First-principles data

Calculations on Ag<sub>4</sub>FeSc<sub>5</sub> (space group #123) with r²SCAN yield an E<sub>f</sub> of -0.2 eV per atom.
With r²SCAN, we obtain for GaCd<sub>2</sub>LiS<sub>4</sub> (space group #121) an E<sub>f</sub> of -1.0 eV per atom.
With vdW-DF2, we obtain for In<sub>2</sub>AsPO<sub>6</sub> (space group #160) (remark: doubtful: it includes the strain energy of another functional's geometry) an E<sub>f</sub> of -1.3 eV per atom.
Calculations on RuTi<sub>3</sub> (space group #223) with GGA-PBEsol yield an E<sub>f</sub> of -0.3 eV per atom.
With GAM, we obtain for Zr<sub>2</sub>NbC<sub>2</sub> (space group #71) an E<sub>f</sub> of -0.2 eV per atom.
Calculations on NiRhCo<sub>4</sub> (space group #187) with r2SCAN+rVV10 yield an E<sub>f</sub> of 0.0 eV per atom.
Calculations on Mg3IrAu2 (space group P4/mmm) with PET-OMat-S (machine-learned potential) yield an E<sub>f</sub> of -0.5 eV per atom.
With LDA, we obtain for Co<sub>5</sub>IrTaTi (space group #25) (remark: doubtful: it includes the strain energy of another functional's geometry) an E<sub>f</sub> of -0.4 eV per atom.
Calculations on Ni<sub>6</sub>FeMn (space group #123) with r²SCAN (remark: doubtful: it includes the strain energy of another functional's geometry) yield an E<sub>f</sub> of -0.2 eV per atom.
With GGA-PBEsol, we obtain for SnZrBa<sub>2</sub>O<sub>6</sub> (space group #123) an E<sub>f</sub> of -2.9 eV per atom.
With RPA@r2SCAN, we obtain for AuKSe (space group #63) an E<sub>f</sub> of -0.8 eV per atom.
Calculations on NaAc2FeSe6 (space group Fm-3m) with LDA (remark: doubtful: it includes the strain energy of another functional's geometry) yield an E<sub>f</sub> of -1.0 eV per atom.